Formula	Space group	System	Theory	Remark	Result
alpha-gallium oxide	#167	antimony substituting for gallium (SbGa), BTE-RTA at 300 K, neutral defect density of 1e20 cm^-3	r²SCAN + T-matrix and Boltzmann transport	this method missed its lab check	frequency below which phonons carry 50% of the heat 2.4 THz; MFP below which phonons contribute 50% of the lattice thermal conductivity 67 nm
amorphous WO3 with 4.1 OH per nm² (a model of tungsten's native oxide)	-	reaction MoF6 → MoF5* + F*, 1.46 nm² cell, gas at 10 Pa	transition-state theory on r²SCAN+rVV10	this method missed its lab check on sticking probabilities; from a constrained structure, not a true saddle; one patch of a glass that a learned potential made; with estimated vibrations	log10 of the rate constant of the reverse reaction in s⁻¹ at 250 °C 10.9; log10 of the one-way (forward) rate per site in s⁻¹ at 250 °C, with no reverse reaction 4.2
amorphous multicomponent oxide with In, Ga and Zn cations in a mole ratio of 1:3:2	-	O atom (bonded to 3 In and 1 Zn; 3.79 Å from the defect) at interstitial H (charge -1; as a hydroxyl; nearest metals Ga at 2.4 Å, Zn at 2.5 Å, In at 3.1 Å, Ga at 3.4 Å and Zn at 3.7 Å)	HSE06 on r²SCAN geometries	such values missed their lab check; a learned potential made the glass; it may ionize in a larger cell; metals trap two of the electrons, and in HSE06 such forms are almost never as stable as charge +1	¹⁷O quadrupolar coupling constant C_Q 2.56 MHz
amorphous InGaZnO4	-	Ga atom (bonded to 5 O; 2.51 Å from the defect) at interstitial H (charge -1; as a hydroxyl; nearest metals Ga at 2.5 Å, Ga at 2.5 Å, Zn at 2.6 Å, Zn at 3.0 Å and In at 3.3 Å)	r2SCAN	such values missed their lab check; a learned potential made the glass; it may ionize in a larger cell; metals trap two of the electrons, and in HSE06 such forms are almost never as stable as charge +1; includes a lasting rearrangement of the glass	⁷¹Ga C_Q -11.6 MHz; asymmetry parameter of the nuclear quadrupole interaction 0.23
Hf0.5Zr0.5O2 on Si(001) with an interfacial SiO2 layer	-	O atom (bonded to 2 Si at 1.59 to 1.67 Å with an angle of 139°; 3.5 Å from the defect's centre; 0.8 Å into the amorphous SiO2 from the Si/SiO2 interface at the channel's lower face) at a Si dangling bond (backed by three Si) (charge -1; 0.4 Å into the Si from the Si/SiO2 interface at the channel's lower face) in a stack	r²SCAN ΔSCF on HSE06 geometries	atoms' shifts narrowly missed their lab check; one small model of the interface	O 1s core-level shift (CLS) referenced to the mean binding energy within the a-SiO2 on the channel's upper side in the absence of the defect -1.22 eV
gas-phase dissociation GaCl2(NEtMe) → GaCl(NEtMe) + Cl	-	-	B2GP-PLYP-D3(BJ)//ωB97X-D3(BJ)	not checked against measurements	bond dissociation energy at 0 K 4.33 eV
bare Ru(0001) versus hydroxylated monoclinic ZrO2(-111), with 4.5 bridging OH per nm²	-	initial uptake of bis(ethylcyclopentadienyl)ruthenium after the inhibitor aniline (100 Pa; a full layer wherever it stays), precursor at 10 Pa	transition-state theory on r²SCAN+rVV10 (no better than guessing on published processes)	this method missed its lab check on sticking probabilities; first steps on ideal surfaces, not a film's selectivity; this approach missed its lab check on selectivity; uptake on Ru(0001) may be too high	log10 of the uptake rate ratio of Ru(0001) to ZrO2 at 150 °C 18.5
AlMe3 adsorbed on β-Si3N4(0001) with 6.0 NH2 and 6.0 NH per nm²	-	0.67 intact molecules per nm²	r²SCAN+rVV10	-	adsorbate net charge from Bader analysis -0.02 e; adsorption-induced vacuum level shift 1.02 eV
a free-standing (011) film of 8 cation layers cut from monoclinic (P21/c) ZrO2	-	at +3% biaxial strain, bare	HSE06 on r²SCAN+rVV10 geometries	this method missed its lab check; the k-mesh can miss a band edge	IE from the bulk valence band edge (two-face mean) 6.85 eV
Y-doped wurtzite GaN with Y on 16.7% of cation sites	-	(0001) film, in-plane biaxial strain +3%, a single quasi-random Ga40Y8N48 configuration	PBEsol	not checked against measurements	static k value perpendicular to the c-axis at fixed strain 12.24; static dielectric constant along c at fixed strain 14.68
gaseous Al(NH2)2	-	name: diamidoaluminium	ωB97X-D3(BJ)	-	centre-to-ligand Al–N distance 1.780 Å; N-Al-N bond angle 118 degrees
Al3Sc (scandium trialuminide)	#221	(211) facet, outer planes as cut: AlSc/Al2/AlSc/Al2 at depths of 0.0/0.8/1.7/2.5 Å	RPBE//rev-vdW-DF2	not checked against measurements	surface energy per unit area (at mid-range chemical potentials) 1.28 J/m²